Calculated properties

1. the second transition state in the aqueous cleavage of the Si-H bond of SiH(SiH3)(OH)-H (a cluster model of silicon) by F⁻, 3 further explicit waters, etchant at 1 mol/L, associative path; at this point: Si-H breaks and 2 H transfers: ωB97M-V/SMD//B3LYP-D4 WBI(Si–H_leaving) 0.23, IAO net charge q(Si) of the central atom 1.19 e, charge of the departing H atom in the intrinsic atomic orbital basis -0.30 e
2. gas-phase reaction MoOCl₃ + HN(CH₃)₂ → MoO(N(CH₃)₂)Cl₂ + HCl: ωB97X-D3(BJ) activation entropy at 298 K and 1 bar relative to the separated reactants on the doublet surface -182.7 J/(mol K), ZPE(TS) − ΣZPE(isolated reactants) for the doublet path -7.9 kJ mol⁻¹
3. CrO₂Cl₂ + H₂O₂ → CrO₂(OOH)Cl + HCl (gas-phase protonolysis): transition-state theory with Eckart tunneling on PW6B95-D3(BJ)//ωB97X-D3(BJ) (remark: the same calculation in ωB97M-V missed its lab check on rates) log10(k_∞/cm³ molecule⁻¹ s⁻¹) at 100 °C -25.4, log10(k_∞/cm³ molecule⁻¹ s⁻¹) at 200 °C -23.1, log10(k_∞/cm³ molecule⁻¹ s⁻¹) at 300 °C -21.6, log10(k_∞/cm³ molecule⁻¹ s⁻¹) at 400 °C -20.6
4. intermediate in the aqueous cleavage of the Si-O bond of SiF-O at a bridgehead of the cage Si(OSiH2O)3SiH (a cluster model of SiO2) by F⁻, 3 further explicit waters, etchant at 1 mol/L, associative path; at this point: adduct: B3LYP-D4/C-PCM Si–O_LG distance (LG: leaving group) 1.765 Å
5. missing O atom with 2 H atoms added, near the boundary of amorphous Al₂O₃ on amorphous SiO₂, 0.5 Å into the a-SiO₂ from interface 1: HSE06 (remark: one site in one model) net spin moment, q = 0 0.00 μB
6. C vacancy near the interface of SiO₂ on the (11̄00) face of 4H-SiC, interface 1, site 0.2 Å inside 4H-SiC, with 1 O and 3 Si nearest neighbours bonded: HSE06 (remark: one site in one model; the defect moves or rebonds away from this site; its rebonding leaves an atom further out short of a bond; this method missed its lab check) vertical transition level for charge +1 to 0 above the VBM of 4H-SiC 2.15 eV, energy gained by relaxing the defect in charge state 0 from the geometry of charge state +1 0.65 eV, mass-weighted distortion ΔQ (+1/0) 1.5 amu^½ Å
7. amorphous In-Ga-O with In:Ga = 1:2, O atom (bonded to 1 In and 1 Ga; 2.70 Å from the defect) at interstitial H (charge -1; as a hydroxyl; nearest metals Ga at 2.4 Å, Ga at 2.5 Å, Ga at 2.6 Å, Ga at 2.6 Å and In at 2.8 Å): HSE06 on r²SCAN geometries (remark: such values missed their lab check; a learned potential made the glass; metals trap two of the electrons, and in HSE06 such forms are almost never as stable as charge +1; includes a lasting rearrangement of the glass) ¹⁷O quadrupole coupling C_Q (eQV_zz/h) -7.30 MHz
8. α-cristobalite SiO2(101) with 4.9 single silanols per nm², etch step (*CH2)2(*O)SiF + HF(g) + H2O(g) → (*CH2)2SiF2 + *OH + H2O(g) (HF breaking the Si-O back bond, with H2O as the proton's relay; CH2 in place of two of the site's O neighbours), 1.63 nm² cell: HSE06-D3(BJ)//r²SCAN+rVV10 (remark: not checked against measurements; a better way to the gas may need less) E_des of the gaseous product 0.64 eV
9. amorphous In-Zn oxide (In:Zn = 1:1), O atom (bonded to 2 In and 1 Zn; to 3 In and 1 Zn without the defect; 3.30 Å from the defect) at an O vacancy (charge 0; the missing O was bonded to 1 In and 3 Zn; nearest metals In at 1.5 Å, Zn at 1.9 Å, Zn at 2.2 Å, Zn at 2.9 Å and Zn at 3.3 Å): r2SCAN (remark: such values missed their lab check; a learned potential made the glass; the sign means little, as η is near 1) ¹⁷O quadrupole coupling C_Q (eQV_zz/h) -3.12 MHz, electric field gradient asymmetry parameter 0.91
10. a single Sb adatom on bare NiSi(010), in the setting Pnma, whose b is the shortest axis: r²SCAN+rVV10 (remark: probably depends on the cell's size; the thin slab distorts; the surface is metastable, as it has a lower form) d_min(adatom–Si) at the saddle point of the lowest-energy hopping path 2.54 Å, h_TS of the easiest hop (zero at the clean surface's outermost atom) 1.95 Å, Bader partial charge at the lowest-barrier hop's transition state -0.04 e, unsigned Hirshfeld spin moment of the adatom in the transition state for the easiest hop 0.00 μB
11. 2H-AlN, boron–hydrogen complex (B_Al–Hᵢ), charge 0, spin 1/2, about Cs symmetry, nucleus: Al with 4 N at 1.87 to 1.93 Å, 3.1 Å from the atom with the most spin, mean of 2 alike: HSE06 (remark: this charge is never the stable one; the isotropic part lacks core polarization) aluminum-27 A-tensor principal value closest to zero 12.2 MHz, intermediate-magnitude principal component of A(²⁷Al) 12.8 MHz, principal ²⁷Al hyperfine coupling of largest magnitude 15.9 MHz
12. clean (111) surface of Cu, reaction Cu(acac)2 → Cu(acac)* + acac* (dissociative adsorption), 0.88 nm² surface cell: r²SCAN+rVV10 ΔZPE of reaction (separated reactants → product) -0.06 eV
13. hexagonal MoP (P6̄m2), migration of the fluorine interstitial: RPBE on rescaled r²SCAN geometries (remark: not checked against measurements) migration energy for three-dimensional diffusion excluding zero-point energy 2.19 eV, migration energy E_m for three-dimensional diffusion including r2SCAN ZPE 2.16 eV
14. W_4 cluster on the clean α-MoO₃(010) surface, putative global minimum, unreacted with the surface: HSE06+D3(BJ)//r²SCAN+rVV10 (remark: the same calculation in r2SCAN+rVV10 missed its lab check; an atom lies within the surface; includes a change of depth between the clusters; a larger cell may hold a lower, longer shape; rests on an intact structure that is metastable against reacting with the surface; the program warned about an electronic state) splitting energy into 2-atom + 2-atom adsorbed clusters 1.53 eV
15. the transition state of the gas-phase protolysis MoCl4 + CH3SH → Mo(CH3S)Cl3 + HCl, triplet path: ωB97X-D3(BJ) r(H–Cl) for the bond being formed 1.51 Å, Mayer bond order of the forming H-Cl bond 0.51
16. NbN (Fm-3m), in uniaxial strain normal to (111), lateral lattice held: r2SCAN (remark: in r2SCAN the structure is unstable, or nearly so, even before it's strained) separation of the niobium–nitrogen neighbours most extended by the load at 15% applied tensile strain 2.321 Å, separation of the niobium–nitrogen neighbours most extended by the load at 18% applied tensile strain 2.345 Å, separation of the niobium–nitrogen neighbours most extended by the load at 21% applied tensile strain 2.370 Å, separation of the niobium–nitrogen neighbours most extended by the load at 24% applied tensile strain 2.395 Å, separation of the niobium–nitrogen neighbours most extended by the load at 27% applied tensile strain 2.420 Å, separation of the niobium–nitrogen neighbours most extended by the load at 30% applied tensile strain 2.446 Å
17. a-In–Ga–Zn–O with cation ratio In:Ga:Zn = 10:1:1, In atom (bonded to 6 O; 3.78 Å from the defect) at interstitial H (charge -1; as a hydroxyl; nearest metals In at 2.7 Å, In at 2.8 Å, Zn at 2.9 Å, In at 3.2 Å and In at 3.3 Å): HSE06 on r²SCAN geometries (remark: such values missed their lab check, which had only other elements; a learned potential made the glass; it may ionize in a larger cell; metals trap two of the electrons, and in HSE06 such forms are almost never as stable as charge +1) ¹¹⁵In quadrupolar coupling constant C_Q -338 MHz
18. LiF(100) surface, ligand transfer F* + Ga(NMe2)3 → NMe2* + GaF(NMe2)2, which hands NMe2 to a top Li atom (originally bonded to 5 F), 1.18 nm² surface cell: rev-vdW-DF2//r²SCAN+rVV10 (remark: r2SCAN+rVV10 missed its lab check on barriers; a higher saddle may lie on the way; a lower path may exist; no saddle was found; the product has a lower form) overall energy barrier, desorption included (largest energy rise from any state to any later state) 3.76 eV
19. rutile TiO₂ (P4₂/mnm), aluminum-on-titanium substitution, total magnetic moment 1 μB for q = 0 and 0 μB for q = -1: HSE06 (remark: depends on the cell's size) total mass-weighted distortion ΔQ (0/-1) 3.93 amu^½ Å, largest single-atom relaxation between charge states 0 and -1 0.25 Å
20. clean (111) surface of platinum, Co atom (in C5H5Co; bonded to 5 C, and to 3 Pt of the surface) of the adsorbed product of the step Co(C5H5)(CO)* → Co(C5H5)* + CO* (earlier: CoCp(CO)2 dissociates at its bond to CO), surface coverage 0.94 nm⁻²: PBEsol ΔSCF on r²SCAN+rVV10 geometries (remark: not checked against measurements; the program warned about the relaxation's electronic state; the product may have lower forms; less sure for a transition metal in a compound) core-level Co 2p3/2 binding-energy shift (relative to Co bonded to 7 C in gaseous CoCp(CO)2, after adding the adsorbate-free surface's work function) -2.19 eV
21. hydroxylated alpha-Al₂O₃ (0001) carrying 15.3 × 10¹⁴ bridging OH/cm², band of the O-H stretch of hydrogen-bonded OH bonded to two Al and Ru (the lower in wavenumber of 2 such; one mode per cell) at the reacting site after the step O-H* + Ru(EtCp)2 → O-Ru(EtCp)* + EtCpH, cell area 1.4 nm²: PBEsol (remark: not checked against measurements; the product may have lower forms) infrared intensity I_⊥ (per cell, field perpendicular to the surface plane) 11 km/mol
22. amorphous phase of InGaZnO₄ (3 K/ps quench), O atom (bonded to 4 In at 2.10 to 2.27 Å), undefected host, quenched structure no. 6: r²SCAN with semicore states (remark: such values missed their lab check; a learned potential made the glass) ¹⁷O quadrupole coupling C_Q (eQV_zz/h) 0.94 MHz
23. tetragonal TiAlN₂ (I4₁/amd), cadmium-on-aluminum substitution, alloy with an ordered atomic arrangement: r2SCAN (remark: not checked against measurements) solution energy of Cd relative to bulk Cd and bulk Al 4.69 eV
24. Ir(acac)3* → Ir(acac)2* + acac* on Zn-precovered Ir(111) (15.5 Zn/nm²), 1.61 nm² cell, acac: acetylacetonate: harmonic transition-state theory on r²SCAN+rVV10//rev-vdW-DF2 (remark: the same calculation in rev-vdW-DF2 missed its lab check on clean surfaces' barriers; may be too fast, as any rise to the separated fragments isn't counted) log10 k_f(200 °C) in s⁻¹ -6.2, log10 k_f(300 °C) in s⁻¹ -3.1, log10 k_f(400 °C) in s⁻¹ -0.9, log10 of the fraction of gas-phase collisions with the surface that lead to reaction at 300 °C -16.3
25. bulk LaCl₃ crystal (P63/m), etch reaction LaCl3(s) + 2 SMe2(g) → LaCl3(SMe2)2(g): HSE06-D3(BJ)//r²SCAN+rVV10 (remark: only r2SCAN+rVV10 has a lab check's verdict) net reaction energy per atom removed 1.60 eV
26. the aqueous cleavage of the Si-N bond of SiF3-N(SiH3)2 (a cluster model of silicon nitride) by H3PO4, 2 further explicit waters, etchant at 1 mol/L, associative path: PBE0-D3(BJ)/SMD//B3LYP-D4 (remark: this method missed its lab check) Gibbs free energy of the reactant complex relative to the separated reactants at 25 °C 26.7 kJ mol⁻¹, G(TS1) − G(separated reactants) for Si–O formation at 25 °C 42.9 kJ mol⁻¹, Gibbs free energy of the first intermediate (adduct) relative to the separated reactants at 25 °C 25.6 kJ mol⁻¹, ΔG of the second intermediate vs. separated reactants (adduct, 25 °C) 22.7 kJ mol⁻¹, Gibbs free energy change at 25 °C from the separated reactants to the third transition state (2 H transfers) 28.1 kJ mol⁻¹, Gibbs free energy change for forming the third intermediate (adduct) from the isolated reactants at 25 °C 14.0 kJ mol⁻¹
27. α-Ga₂O₃ (R3̄c), lanthanum-on-gallium substitution, charge-neutral defect, La displaced from the lattice site after relaxation: PBEsol on-site force constant of La along the softest direction 10.6 eV/Å², intermediate principal on-site spring constant k_mid of lanthanum 25.3 eV/Å², on-site spring constant k_max of lanthanum in the direction of greatest stiffness 25.3 eV/Å²
28. the aqueous equilibrium [Hg(HSO4)(H2O)5]⁺ ⇌ [Hg(SO4)(H2O)5] + H⁺, ligand, in any protonation state: sulfate: r²SCAN-D4/SMD//B3LYP-D4 with no outer waters and a literature proton hydration energy (remark: the same calculation in ωB97M-V/SMD missed its lab check; the method's mean absolute error on like measurements is 4.0 log units) pK_a at 25 °C -2.2
29. Ta (single atom) / free-standing pristine 1L 1T-PtSe₂: RPBE on r²SCAN+rVV10 geometries (remark: the same calculation in r2SCAN+rVV10 missed its lab check; may not be converged; at its deepest site the atom has taken the place of one Pt, which it pushed off) E_bind at the most favourable binding site, free-atom reference, positive when bound 6.65 eV
30. AlF₃, Al PKA, α-AlF₃ structure, struck atom bonded to 6 F, 176-atom cell, T = 0 K, recoil along [-0.73 1 -0.27 0.68] (four-index hexagonal axes), 43° off the nearest bond vector, passing 0.8 Å from the F atom 3.6 Å ahead: r²SCAN molecular dynamics highest kinetic energy reached by any atom except the primary knock-on atom after a recoil of 11.9 eV 1.7 eV, highest kinetic energy reached by any atom except the primary knock-on atom after a recoil of 14.3 eV 2.0 eV, highest kinetic energy reached by any atom except the primary knock-on atom after a recoil of 17.2 eV 2.3 eV, highest kinetic energy reached by any atom except the primary knock-on atom after a recoil of 20.6 eV 2.6 eV, highest kinetic energy reached by any atom except the primary knock-on atom after a recoil of 24.8 eV 2.9 eV, highest kinetic energy reached by any atom except the primary knock-on atom after a recoil of 27.1 eV 3.0 eV
31. MgO(100) clean surface, reaction NH3 → NH2* + H* (dissociative adsorption), 1.41 nm² surface cell: rev-vdW-DF2//r²SCAN+rVV10 (remark: not checked against measurements) adsorption energy before reaction, E(adsorbed) − E(separated) -0.57 eV
32. gas-phase protolysis TiCpCl3 + N2H4 → Ti(NH2NH)Cl3 + CpH: ωB97M-V//ωB97X-D3(BJ) (remark: this method missed its lab check on transition metals' reaction enthalpies) Δ_rH(298 K) 30.5 kJ mol⁻¹, reaction Gibbs energy Δ_rG at 100 °C and 1 bar 27.6 kJ mol⁻¹, reaction Gibbs energy Δ_rG at 200 °C and 1 bar 26.7 kJ mol⁻¹, reaction Gibbs energy Δ_rG at 300 °C and 1 bar 25.7 kJ mol⁻¹, reaction Gibbs energy Δ_rG at 400 °C and 1 bar 24.6 kJ mol⁻¹